Calculated properties

Ca2GeSe4 (Ama2), on the lattice of Sr2GeSe4 / r2SCAN meta-GGA (remark: without LO-TO splitting) / highest optical phonon frequency at Γ 284 cm⁻¹
Bi$_2$Mn (Pnnm) / DFT (PBEsol) (remark: not the ground state; without LO-TO splitting) / highest optical phonon frequency at Γ 220 cm⁻¹